First-principles data

Task: estimate the r²SCAN + spin-orbit coupling result for LuNiAl2 (Cmcm, orthorhombic) (structure optimized with r2SCAN, axes chosen so that b > c > a).
Answer: areal ballistic conductance for transport normal to the (111) plane 0.507 ×10¹⁵ S/m²

Task: estimate the r²SCAN result for Sr2N (R-3m, rhombohedral) (r2SCAN lattice parameters and atomic positions) (remark: without dispersion, so weakly bound layers or chains may lie too far apart).
Answer: areal ballistic conductance for transport normal to the (0001) plane 0.0733 ×10¹⁵ S/m², areal ballistic conductance for transport normal to the (10-10) plane 0.249 ×10¹⁵ S/m², areal ballistic conductance for transport normal to the (11-20) plane 0.250 ×10¹⁵ S/m² and areal ballistic conductance for transport normal to the (10-11) plane 0.247 ×10¹⁵ S/m²

Task: estimate the r²SCAN + spin-orbit coupling result for MoPt (Pmma) (remark: not checked against measurements).
Answer: areal ballistic conductance for transport normal to the (001) plane 0.430 ×10¹⁵ S/m², areal ballistic conductance for transport normal to the (100) plane 0.722 ×10¹⁵ S/m², areal ballistic conductance for transport normal to the (010) plane 0.813 ×10¹⁵ S/m², areal ballistic conductance for transport normal to the (110) plane 0.869 ×10¹⁵ S/m², areal ballistic conductance for transport normal to the (101) plane 0.643 ×10¹⁵ S/m² and areal ballistic conductance for transport normal to the (011) plane 0.774 ×10¹⁵ S/m²

Q: What does LAK give for LuTe3 (Cmcm) (r2SCAN structure, axes a < c < b) (remark: without dispersion, so weakly bound layers or chains may lie too far apart)?
A: The areal ballistic conductance for transport normal to the (001) plane is 0.493 ×10¹⁵ S/m², the areal ballistic conductance for transport normal to the (100) plane is 0.492 ×10¹⁵ S/m², the areal ballistic conductance for transport normal to the (010) plane is 0.0221 ×10¹⁵ S/m², the areal ballistic conductance for transport normal to the (110) plane is 0.486 ×10¹⁵ S/m², the areal ballistic conductance for transport normal to the (101) plane is 0.412 ×10¹⁵ S/m² and the areal ballistic conductance for transport normal to the (011) plane is 0.486 ×10¹⁵ S/m².

Task: estimate the LAK result for orthorhombic Ni3Sn2 (geometry optimized at the r²SCAN level, axis convention b < a < c).
Answer: areal ballistic conductance for transport normal to the (111) plane 0.509 ×10¹⁵ S/m²

Q: What does r²SCAN give for ZrNiBi (F-43m, cubic) (r2SCAN lattice parameters and atomic positions)?
A: The areal ballistic conductance for transport normal to the (001) plane is 0.535 ×10¹⁵ S/m², the areal ballistic conductance for transport normal to the (110) plane is 0.587 ×10¹⁵ S/m² and the areal ballistic conductance for transport normal to the (111) plane is 0.615 ×10¹⁵ S/m².

Q: What does RPBE give for Ru2NbAl (Fm-3m) (remark: not checked against measurements; it has a gap in HSE06, so may be no metal)?
A: The areal ballistic conductance for transport normal to the (001) plane is 0.0594 ×10¹⁵ S/m², the areal ballistic conductance for transport normal to the (110) plane is 0.0621 ×10¹⁵ S/m², the areal ballistic conductance for transport normal to the (111) plane is 0.0631 ×10¹⁵ S/m² and the ballistic conductance per area, mean over all planes is 0.0617 ×10¹⁵ S/m².

Task: estimate the r²SCAN + spin-orbit coupling result for B32 LiZn (remark: not checked against measurements).
Answer: areal ballistic conductance for transport normal to the (001) plane 0.892 ×10¹⁵ S/m², areal ballistic conductance for transport normal to the (110) plane 0.867 ×10¹⁵ S/m², areal ballistic conductance for transport normal to the (111) plane 0.894 ×10¹⁵ S/m² and ballistic conductance per area, mean over all planes 0.884 ×10¹⁵ S/m²

Q: What does r²SCAN + spin-orbit coupling give for LuCuSi (P6_3/mmc, hexagonal) (r2SCAN lattice parameters and atomic positions)?
A: The areal ballistic conductance for transport normal to the (0001) plane is 0.233 ×10¹⁵ S/m², the areal ballistic conductance for transport normal to the (10-10) plane is 0.336 ×10¹⁵ S/m², the areal ballistic conductance for transport normal to the (11-20) plane is 0.343 ×10¹⁵ S/m² and the areal ballistic conductance for transport normal to the (10-11) plane is 0.325 ×10¹⁵ S/m².

Q: What does r²SCAN + spin-orbit coupling give for HfIrSn (P-62m, hexagonal) (r2SCAN lattice parameters and atomic positions)?
A: The areal ballistic conductance for transport normal to the (0001) plane is 0.384 ×10¹⁵ S/m², the areal ballistic conductance for transport normal to the (10-10) plane is 0.0465 ×10¹⁵ S/m², the areal ballistic conductance for transport normal to the (11-20) plane is 0.0460 ×10¹⁵ S/m² and the areal ballistic conductance for transport normal to the (10-11) plane is 0.333 ×10¹⁵ S/m².

Task: estimate the r²SCAN + spin-orbit coupling result for Zr9Ni11 (I4/m, tetragonal) (r2SCAN lattice parameters and atomic positions).
Answer: areal ballistic conductance for transport normal to the (001) plane 0.282 ×10¹⁵ S/m², areal ballistic conductance for transport normal to the (100) plane 0.293 ×10¹⁵ S/m², areal ballistic conductance for transport normal to the (110) plane 0.291 ×10¹⁵ S/m², areal ballistic conductance for transport normal to the (101) plane 0.288 ×10¹⁵ S/m² and areal ballistic conductance for transport normal to the (111) plane 0.288 ×10¹⁵ S/m²

Task: estimate the HSE06 result for Ba5Al5Pb (P-6m2, hexagonal) (r2SCAN lattice parameters and atomic positions).
Answer: areal ballistic conductance for transport normal to the (0001) plane 0.115 ×10¹⁵ S/m², areal ballistic conductance for transport normal to the (10-10) plane 0.146 ×10¹⁵ S/m², areal ballistic conductance for transport normal to the (11-20) plane 0.153 ×10¹⁵ S/m² and areal ballistic conductance for transport normal to the (10-11) plane 0.156 ×10¹⁵ S/m²